Task: estimate the r2SCAN+rVV10 result for a Cl atom (bonded to Si, and to Hf of the surface; Cl-Si 2.14 Å, Cl-surface Hf 2.99 Å) of intact adsorbed SiCl4 on hydroxylated monoclinic HfO2(-111) surface (2.3 terminal OH/nm², 2.3 bridging OH/nm²) (θ = 0.76 nm⁻²) (remark: at best metastable, as a reacted form is lower).
Answer: vertical offset Δz from the highest non-H atom of the pre-adsorption surface 1.3 angstrom

Task: estimate the r2SCAN+rVV10 result for an O atom (bonded to C and Hf, and to Si of the surface; O-C 1.43 Å, O-Hf 2.09 Å, O-surface Si 1.85 Å) of intact adsorbed Hf(OMe)4 on dried a-SiO2 with strained, exposed Si atoms and 1.4 free OH groups per nm² (θ = 0.69 nm⁻²) (remark: one small patch, and a learned potential made the glass; the surface is metastable, as it has a lower form; at best metastable, as a reacted form is lower).
Answer: vertical offset Δz from the highest non-H atom of the pre-adsorption surface 0.8 angstrom

Task: estimate the r2SCAN+rVV10 result for a Cl atom (bonded to Nb; Cl-Nb 2.26 Å) of intact adsorbed NbCl5 on Si(100)-(2×1), with one H on each dimer atom (coverage 0.85 per nm²).
Answer: vertical offset Δz from the highest non-H atom of the pre-adsorption surface 5.4 angstrom